First-principles data

[r²SCAN+rVV10] AlCl3 adsorbed on Ru(0001)-(2×2)-O with 0.25 ML O in hcp hollows, 0.99 intact molecules per nm²: distortion energy of the surface on adsorption = 0.23 eV, E_def(adsorbate) = 0.74 eV, interaction term of the adsorption energy, with adsorbate and surface in their deformed geometries = -3.52 eV, nonlocal dispersion component of E_ads = -0.48 eV, ZPE change on adsorption = 0.03 eV, highest-frequency harmonic mode of the adsorbate = 692 cm^-1
[HSE06 on r²SCAN geometries] amorphous mixed oxide of indium, gallium and zinc in the atomic proportions 1:1:2, Zn atom (neighbours O at 1.93, 1.98, 2.09 and 2.25 Å; nearest metal Zn at 2.87 Å; 1.9 Å from the defect) at an O vacancy (charge +1; the missing O was bonded to 1 In and 2 Zn; nearest metals Zn at 1.9 Å, In at 2.0 Å, Zn at 2.4 Å, Zn at 2.8 Å and In at 3.4 Å) (remark: a learned potential made the glass; this form is never the stable one in HSE06): N_s↑ − N_s↓ in the atom's PAW sphere = 0.015 electrons, p contribution to the atom's net spin in its projector augmented-wave (PAW) sphere = 0.021 electrons, on-site d spin population (PAW sphere) = 0.013 electrons
[HSE06] Si-I, point defect N_i, charge 0, spin 1/2, about Cs symmetry, nucleus: Si with 4 Si at 2.36 to 2.45 Å, 5.66 Å from the atom with the most spin: net unpaired spin inside the atomic Voronoi polyhedron = 0.060 electrons, N_s↑ − N_s↓ in the atom's PAW sphere = 0.010 electrons, l = 1 component of the spin population in the atom's PAW sphere = 0.021 electrons
[r²SCAN on r²SCAN+rVV10 geometries] adsorbate-free CoSi2(111) cut to expose an intact Si-Co-Si sandwich layer, C atom (in C2H6N; bonded to 3 H and N; one of 2 alike) of reacted Ta(NMe2)5 (split into C8H24N4Ta (on Co and Si) and C2H6N (on Si)), at a coverage of 0.91/nm² (remark: other products may be lower): net Bader charge of the carbon atom in the ground state = 0.35 e, Bader charge of C with the core hole (hole charge included) = -0.77 e, screening electrons gained by the adsorbate with the core hole (Bader count, which overstates charge transfer) = 0.51, full span of initial-state C 1s XPS shifts within the set of like atoms (highest − lowest) = 0.08 eV
[HSE06 on r²SCAN geometries] amorphous InGaZnO4 of low density (4.75 g/cm³), In atom (neighbours O at 2.02, 2.12 and 2.14 Å; H at 1.75 Å; nearest metal Zn at 2.97 Å; 1.75 Å from the defect) at an O vacancy holding one H (charge +1; as H on metal; the missing O was bonded to 2 In and 1 Zn; nearest metals In at 2.1 Å, Zn at 2.5 Å, In at 2.6 Å, Zn at 2.9 Å and Zn at 3.7 Å) (remark: such values missed their lab check, which had only other elements; a learned potential made the glass): ¹¹⁵In quadrupole coupling C_Q (eQV_zz/h) = -423 MHz, electric-field-gradient (EFG) asymmetry η = 0.36
[r²SCAN+rVV10] a-SiO2, one NH3 molecule, TS geometry at one supercell's bottleneck, ringed by 9 Si and 9 O atoms and centred 2.48 Å from the nearest atom of the empty host, with a closest H–O contact of 2.27 Å (remark: a learned potential made the glass): net Bader charge on the molecule = 0.02 e, longest intramolecular bond length = 1.019 angstrom, displacement of the most displaced atom of the amorphous host = 0.36 angstrom, strain energy E_strain of the host glass = 0.14 eV
[r²SCAN on r²SCAN+rVV10 geometries] amorphous SiO_x (x = 1.5) in a supercell of composition Si44O66, reaction Si-O + H2O → Si-OH + H-O of one molecule with one Si-O bond, reaction at the bond whose TS lies lowest of those examined (remark: barely checked against measurements; the glass is a bond-switching model; probably about 0.2 eV too low, to judge by coupled cluster on molecules): E_a (from the molecule's lowest state next to the bond) = 0.89 eV
[detailed balance with unit sticking on rev-vdW-DF2] adsorbed CH3C(O)CHCCH2 on Si-terminated NiSi2(111) (remark: this method missed its lab check on binding energies): log₁₀ of the desorption rate coefficient in s⁻¹ at 200 °C = -9.1, log₁₀ of the desorption rate coefficient in s⁻¹ at 300 °C = -4.0, log₁₀ of the desorption rate coefficient in s⁻¹ at 400 °C = -0.4